{"formula": "reaction Ru(EtCp)(dmpd)* + O* → Ru(cyclo[C(CH2CH3)CCHCHCH])(dmpd)* + OH* on Ru(10-15)", "case": "dmpd: 2,4-dimethylpentadienyl", "xc": "optB88-vdW//rev-vdW-DF2", "remark": "the same calculation in rev-vdW-DF2 missed its lab check; the barrier may be far too high, as the path may not begin at the reactant's lowest pose", "barrier height from the separately adsorbed reactants [eV]": 1.78}
{"formula": "elementary step CH3CH2OH* + F* → CH3CH2O* + HF* on Mo(110)", "xc": "rev-vdW-DF2", "remark": "this method missed its lab check; a lower minimum lies just before the saddle", "barrier height from the separately adsorbed reactants [eV]": 0.41}